Calculated properties

MgZn2Ga3 (space group Cmmm) / r²SCAN / lowest optical phonon frequency at Γ (imaginary shown as negative): 72.79 cm⁻¹
GaAl$_3$As$_2$P$_2$ (space group P3m1, #156) / GGA-PBEsol / lowest optical phonon frequency at Γ (imaginary shown as negative): 53.59 cm⁻¹
Hf$_4$PbGeAs$_6$ (space group I$\bar{4}$2m, #121) / GGA-PBEsol / lowest optical phonon frequency at Γ (imaginary shown as negative): 56.90 cm⁻¹
PdAuPtSn$_2$ (space group P3m1, #156) / LDA / lowest optical phonon frequency at Γ (imaginary shown as negative): 55.08 cm⁻¹
In$_4$AsP$_3$ (space group Cm, #8), same cell size and shape as In$_4$SbP$_3$ / GGA-PBEsol / lowest optical phonon frequency at Γ (imaginary shown as negative): 49.36 cm⁻¹
TiPt$_5$ (space group Cmmm, #65), same cell size and shape as TiRu$_5$ / HSE06 / lowest optical phonon frequency at Γ (imaginary shown as negative): 106.7 cm⁻¹
TiNiCuAl (space group P$\bar{6}$m2, #187) / GGA-PBEsol / lowest optical phonon frequency at Γ (imaginary shown as negative): 109.1 cm⁻¹ / ρ$_{ab}$ (phonon-limited, 300 K): 50.16 uOhm cm / c-axis resistivity due to electron-phonon scattering at 300 K: 121.2 uOhm cm / total EPC strength λ: 0.483 / electronic MFP λ$_e$ (T = 300 K): 3.776 nm
KInS (space group P2$_1$/m, #11), +3% biaxial strain in (001), no Poisson relaxation / GGA-PBEsol / lowest optical phonon frequency at Γ (imaginary shown as negative): 47.71 cm⁻¹ / mean electronic dielectric constant ε$_∞$: 6.809 / n$_{avg}$ (long-wavelength limit, mean over directions): 2.610
Ti$_2$Ru$_3$AgAl$_2$ (space group P4/mmm, #123) / PET-OMAD-S (machine-learned potential) / lowest optical phonon frequency at Γ (imaginary shown as negative): 81.90 cm⁻¹
Sr$_2$ThLi$_2$Te$_5$ (space group C2/m, #12) / r²SCAN / lowest optical phonon frequency at Γ (imaginary shown as negative): 44.18 cm⁻¹ / mean electronic dielectric constant ε$_∞$: 6.485 / n$_{avg}$ (long-wavelength limit, mean over directions): 2.547
In$_4$AsSb$_3$ (space group Pmm2, #25) / GGA-PBEsol / lowest optical phonon frequency at Γ (imaginary shown as negative): 35.66 cm⁻¹ / κ$_l$,avg (300 K): 8.713 W/m·K / Tr(κ$_L$)/3 at 300 K with zero isotopic mass variance: 8.739 W/m·K
Cs2YbCl4 (space group I4/mmm) / GGA-PBEsol / lowest optical phonon frequency at Γ (imaginary shown as negative): 35.58 cm⁻¹
Cd$_3$Zn$_3$S$_2$Te$_4$ (space group P3m1, #156) / Stillinger-Weber (force field) / lowest optical phonon frequency at Γ (imaginary shown as negative): 30.63 cm⁻¹
LaScN2 (space group P3m1) / GGA-PBEsol / lowest optical phonon frequency at Γ (imaginary shown as negative): -154.2 cm⁻¹
CaAuZn2Si (space group I4mm) / HSE12s / lowest optical phonon frequency at Γ (imaginary shown as negative): 89.91 cm⁻¹
K$_2$PbSTe (space group P2$_1$/m, #11), +2.4% [100]/[010] shear strain / r²SCAN / lowest optical phonon frequency at Γ (imaginary shown as negative): 35.59 cm⁻¹ / mean electronic dielectric constant ε$_∞$: 5.010 / n$_{avg}$ (long-wavelength limit, mean over directions): 2.238
L12 NbRu3 (space group Pm-3m) / HSE06 / lowest optical phonon frequency at Γ (imaginary shown as negative): 131.4 cm⁻¹
NaCd$_2$GaO$_4$ (space group I$\bar{4}$2m, #121), same cell size and shape as AgCd$_2$GaO$_4$ / GGA-PBEsol / lowest optical phonon frequency at Γ (imaginary shown as negative): 93.06 cm⁻¹
Mg3ZnSe4 (space group Amm2), +2% biaxial strain in the (010) plane, other dimensions held / r²SCAN / lowest optical phonon frequency at Γ (imaginary shown as negative): 33.28 cm⁻¹ / mean electronic dielectric constant ε$_∞$: 4.514 / n$_{avg}$ (long-wavelength limit, mean over directions): 2.125
Cu3Au-type HfPt$_3$, -2.25% (001) biaxial strain / r²SCAN / lowest optical phonon frequency at Γ (imaginary shown as negative): 106.2 cm⁻¹
Sn5Ge4Si (space group Imm2), +2.25% shear strain between [001] and [100] / r²SCAN / lowest optical phonon frequency at Γ (imaginary shown as negative): 38.94 cm⁻¹
La$_4$TeSe$_3$At$_4$ (space group Cm, #8) / PET-MAD-S 1.6+D3(BJ) (machine-learned potential) / lowest optical phonon frequency at Γ (imaginary shown as negative): 30.05 cm⁻¹
CsCl-type MnPd, +5.4% [110]/[001] shear strain / MACE-MPA-0 (machine-learned potential) (remark: not the ground state) / lowest optical phonon frequency at Γ (imaginary shown as negative): 160.6 cm⁻¹
ZnPd$_2$Cu (space group Fm$\bar{3}$m, #225), +1.6% biaxial strain in (110), no Poisson relaxation / HSE03 / lowest optical phonon frequency at Γ (imaginary shown as negative): 138.5 cm⁻¹